Computed values

| Compound | Symmetry | System | Functional | Remark | Result | experiment |
|---|---|---|---|---|---|---|
| GeRu₂O₆ | P3̄1m, trigonal | at the lattice parameters of PbRu₂O₆ | SevenNet-l3i5 (machine-learned potential) | without LO-TO splitting | top optical phonon 516 cm⁻¹ | - |
| Zn₂STe | R3m, rhombohedral | - | BEEF-vdW | - | energy of formation -0.60 eV per atom | - |
| fluorite ZrO₂ | - | - | DFT (r2SCAN) | - | density 6.199 g/cm³; mean distance to the nearest neighbour 2.205 Å; lattice constant a 5.092 Å; shortest distance from Zr to another atom 2.205 Å | density 5.89 g/cm³ (cubic, single crystal), a = 5.08 Å (fluorite) |
| intermetallic Sr₄Cd | Pm3̄m, cubic | - | WC | - | volume 46.2 Å³ per atom | - |
| intermetallic Y₄Rh₃Pd | P4/mmm, tetragonal | - | DFT (PBEsol) | - | lowest optical phonon at the zone centre (negative if imaginary) 79.38 cm⁻¹; resistivity from phonons at 300 K (in the basal plane) 10.61 μΩ cm; resistivity from phonons at 300 K (along c) 8.324 μΩ cm; electron-phonon coupling constant λ 0.166; electrons' mean free path at 300 K 16.76 nm | - |
| Ba₃Sr₃S₂Se₄ | C2, monoclinic | - | hybrid DFT (HSE06) | - | calculated band gap 2.97 eV | - |
| AgBiOTe | P4/nmm | +0.75% shear strain between [001] and [110] | SevenNet-l3i5 (machine-learned potential) | doubtful: the differences between the cells may be largely numerical noise or rounding; without LO-TO splitting | top optical phonon 354 cm⁻¹ | - |
| Mg₂NiN₂ (magnesium nickel nitride) | Fmmm, orthorhombic | - | r²SCAN+rVV10 | - | largest spin moment on one atom 1.171 μB | - |
| BaAsSi | P6̄m2, hexagonal | - | rev-vdW-DF2 | - | volume 28.3 Å³ per atom | - |
| intermetallic Sr₃CaGa₂ | P4/mmm, tetragonal | - | DFT (PBEsol) | without LO-TO splitting | top optical phonon 132 cm⁻¹ | - |
| AcLaTl₂SeS₃ | Pm, monoclinic | - | LAK | - | calculated band gap 2.63 eV | - |
| intermetallic SrPd₃Au₂ | P6/mmm, hexagonal | - | DFT (PBEsol) | without LO-TO splitting | top optical phonon 234 cm⁻¹ | - |
| AuRhSe2 | R-3m | - | PET-OMat-S (machine-learned potential) | - | bulk modulus 81 GPa | - |
| Au₃InSb₂ (gold indium antimonide) | I4/mmm, tetragonal | strained +1.8% in shear between [100] and [001] | vdW-DF3-opt2 | - | density of states within about 0.2 eV of the Fermi level 0.421 states/eV per atom | - |
| MgCu₂GeTe₃Se | Cm, monoclinic | at the lattice parameters of MgCu₂SiTe₃Se | PET-OMat-S (machine-learned potential) | without LO-TO splitting | top optical phonon 275 cm⁻¹ | - |
| intermetallic Nb₂PtAu | P4/mmm, tetragonal | at the lattice parameters of Nb₂PtNi | DFT (PBEsol) | - | resistivity from phonons at 300 K (in the basal plane) 8.001 μΩ cm; resistivity from phonons at 300 K (along c) 10.99 μΩ cm; electron-phonon coupling constant λ 0.350; electrons' mean free path at 300 K 10.10 nm | - |